An O atom (bonded to 3 In and 1 Zn; 3.08 Å from the defect) at an O vacancy (charge 0; the missing O was bonded to 3 In; nearest metals In at 2.1 Å, In at 2.2 Å, In at 2.8 Å, In at 3.6 Å and In at 3.6 Å) in amorphous InGaZnO_x (In/Ga/Zn molar ratio 10/1/1) was studied in HSE06 on r²SCAN geometries (remark: such values missed their lab check; a learned potential made the glass; it may ionize in a larger cell; includes a lasting rearrangement of the glass), where its ¹⁷O QCC (C_Q) equals -2.74 MHz.
Interstitial nitrogen paired with manganese substituting for gallium in alpha-gallium nitride (charge +1, spin 2, about Cs symmetry, nucleus: Ga with 4 N at 1.94 to 1.97 Å, 3.16 Å from the atom with the most spin, mean of 2 alike) was studied in DFT-HSE06 (remark: a state with opposed spins is lower; not HSE06's ground state; the isotropic part lacks core polarization), where its isotropic hyperfine parameter a(⁶⁹Ga) equals 12.2 MHz and its ⁶⁹Ga anisotropic hyperfine parameter b (A∥ = a + 2b) equals 0.65 MHz.